DFT results

Calculations on the aqueous cleavage of the Hf-O bond of Hf(OH)2F-OHf(OH)3 (a cluster model of HfO2) by H2O2 (keeping its O-O bond) (3 further explicit waters, etchant at 1 mol/L, a path on which the metal first binds the new group) with ωB97M-V/SMD//B3LYP-D4 (remark: this method missed its lab check; includes the metal's uptake of water; the metal may hold too few waters; forms with a further bridge, which can be much lower, were left out) yield a Gibbs energy of the reactant complex relative to the separated reactants (25 °C) of -94.8 kJ/mol, a Gibbs energy of the first transition state relative to the separated reactants (Hf-O forms, 25 °C) of -80.5 kJ/mol, a Gibbs energy of the first intermediate relative to the separated reactants (with the bond whole and a new group other than water on the metal, 25 °C) of -116.7 kJ/mol, a Gibbs energy of the second transition state relative to the separated reactants (H transfer, 25 °C) of -115.5 kJ/mol, a Gibbs energy of the second intermediate relative to the separated reactants (with the bond whole and a new group other than water on the metal, 25 °C) of -135.1 kJ/mol and a Gibbs energy of the third transition state relative to the separated reactants (H transfer, 25 °C) of -114.5 kJ/mol. Calculations on aqueous Si-Ge scission with HF as the etching species (SiF$_{3}$-Ge(SiH$_{3}$)$_{3}$ cluster for SiGe) (3 extra explicit H2O, [etchant] = 1 M, associative pathway) with PBE0-D3(BJ)/SMD//B3LYP-D4 (remark: this method missed its lab check) yield a Gibbs energy of the reactant complex relative to the separated reactants (25 °C) of 31.2 kJ/mol, a Gibbs energy of the first intermediate relative to the separated reactants (adduct, 25 °C) of 4.8 kJ/mol, a Gibbs energy of the second transition state relative to the separated reactants (Si-Ge breaks, 25 °C) of 65.7 kJ/mol, a Gibbs energy of the second intermediate relative to the separated reactants (with the bond broken and a new group on the center, 25 °C) of 60.5 kJ/mol and a Gibbs energy of the product complex relative to the separated reactants (25 °C) of -52.0 kJ/mol.